First-principles data

1. Ni2Si in Pnma, Br hopping between interstitial positions, resting state: Br_Si + kicked-out Si: RPBE on rescaled r²SCAN geometries (remark: not checked against measurements; the whole cell distorts with the interstitial, so it may depend much on the cell's size; the small cell strains the interstitial, raising its energy; the small cell strains the saddle, raising its energy; the whole cell distorts at a saddle, so it may depend much on the cell's size; an unconverged hop may be higher; a lower path may have been missed) classical energy barrier to three-dimensional migration (no ZPE) 0.81 eV, Em for 3D diffusion (incl. r2SCAN ZPE) 0.80 eV
2. MoSi2 in I4/mmm, H migration by the interstitial mechanism: RPBE on rescaled r²SCAN geometries (remark: not checked against measurements) classical energy barrier to three-dimensional migration (no ZPE) 0.76 eV, Em for 3D diffusion (incl. r2SCAN ZPE) 0.72 eV